First-principles data

rev-vdW-DF2 gives WF4(ads) on W(110) a nearest-neighbour distance from adsorbate W to surface W of 2.54 Å, a smallest bond length between F of the adsorbate and W of the surface of 2.14 Å and a largest W-F bond length inside the adsorbate of 2.01 Å.
PBEsol ΔSCF on r2SCAN+rVV10 geometries predicts that a surface O atom (bonded to 2 Al; 4.9 Å below the adsorbate-free surface's top heavy atom) beside reacted Hf(NEtMe)4 (turned into C12H33HfN4 (with H from the slab, on O)) on a-Al2O3 (7.2 OH/nm²) (θ = 0.45 nm⁻²) (remark: its lab check passed, but had no case like this; one small patch, and a learned potential made the glass; the surface is metastable, as it has a lower form; other products may be lower) has an E_B(O 1s) (adsorbate-free surface E_vac = 0, calibrated to one experimental line) of 534.65 eV and an O 1s core-level shift with respect to the substrate line of -1.39 eV.